When an adlayer of atomic Ni on Ni-terminated δ-Ni2Si(100) (axes b < a < c) (1.05 nm² cell) is calculated with r²SCAN+rVV10//rev-vdW-DF2 (remark: not checked against measurements; may include the slab's own magnetism; the program warned about an electronic state), the mean formation energy per adsorbate at 3.8 per nm², against Ni(s) is 0.17 eV.
We ran rev-vdW-DF2 on SiF overlayer on Mo(111) (1.2 nm² cell) and found that its adsorbate formation energy, averaged over all adsorbates at 0.8/nm², with respect to HF(g), SiH4(g) and H2(g) is -2.88 eV, its adsorbate formation energy, averaged over all adsorbates at 2.5/nm², with respect to HF(g), SiH4(g) and H2(g) is -2.89 eV, its adsorbate formation energy, averaged over all adsorbates at 5.8/nm², with respect to HF(g), SiH4(g) and H2(g) is -2.90 eV, its adsorbate formation energy, averaged over all adsorbates at 8.3/nm², with respect to HF(g), SiH4(g) and H2(g) is -2.78 eV, its adsorbate formation energy, averaged over all adsorbates at 10.0/nm², with respect to HF(g), SiH4(g) and H2(g) is -2.61 eV and its adsorbate formation energy, averaged over all adsorbates at 11.6/nm², with respect to HF(g), SiH4(g) and H2(g) is -2.46 eV.
When the SiCl* adlayer on hexagonal MoSi2(10-11) (Si termination) (1.07 nm² cell) is calculated with r²SCAN+rVV10//rev-vdW-DF2 (remark: not checked against measurements; at best metastable in rev-vdW-DF2), the adsorbate formation energy, averaged over all adsorbates at 11.2/nm², with respect to SiH4(g), HCl(g) and H2(g) is -0.84 eV.
When an adlayer of acac on Al-terminated θ-CuAl2(001) (1.46 nm² cell, acac: acetylacetonate) is calculated with RPBE//rev-vdW-DF2 (remark: not checked against measurements; the surface itself rearranges; lies above a mixture of thinner and denser layers in rev-vdW-DF2), the adsorbate formation energy, averaged over all adsorbates at 2.1/nm², with respect to CH4(g), H2O(g) and H2(g) is 4.82 eV.
When RuAl(100)-Al surface carrying an atomic Cl adlayer (1.07 nm² cell) is calculated with optB88-vdW//rev-vdW-DF2 (remark: not checked against measurements), the mean reaction energy per adsorbate for forming the adlayer from Cl2(g), at 0.9 nm⁻² is -2.88 eV, the mean reaction energy per adsorbate for forming the adlayer from Cl2(g), at 3.7 nm⁻² is -2.72 eV, the mean reaction energy per adsorbate for forming the adlayer from Cl2(g), at 5.6 nm⁻² is -2.62 eV, the mean reaction energy per adsorbate for forming the adlayer from Cl2(g), at 7.4 nm⁻² is -2.55 eV, the mean reaction energy per adsorbate for forming the adlayer from Cl2(g), at 9.3 nm⁻² is -2.33 eV and the mean reaction energy per adsorbate for forming the adlayer from Cl2(g), at 10.2 nm⁻² is -2.15 eV.
We ran RPBE//rev-vdW-DF2 on SiCl adlayer on Si-terminated NbSi2(10-12) (1.53 nm² cell) (remark: not checked against measurements; the surface itself rearranges) and found that its adsorbate formation energy, averaged over all adsorbates at 5.2/nm², with respect to SiH4(g), HCl(g) and H2(g) is -1.05 eV, its adsorbate formation energy, averaged over all adsorbates at 6.5/nm², with respect to SiH4(g), HCl(g) and H2(g) is -0.89 eV and its adsorbate formation energy, averaged over all adsorbates at 10.4/nm², with respect to SiH4(g), HCl(g) and H2(g) is -0.35 eV.
We ran RPBE//rev-vdW-DF2 on an adlayer of IrCp on Ir(211) (1.82 nm² cell) (remark: not checked against measurements) and found that its mean formation energy per adsorbate at 4.4 per nm², against Ir(s), CH4(g) and H2(g) is 6.90 eV.
When NiSi2(111)-Si surface carrying an atomic O adlayer (1.15 nm² cell) is calculated with optB88-vdW//rev-vdW-DF2 (remark: not checked against measurements; lies above a mixture of thinner and denser layers in rev-vdW-DF2), the mean reaction energy per adsorbate for forming the adlayer from O2(g), at 2.6 nm⁻² is -2.73 eV.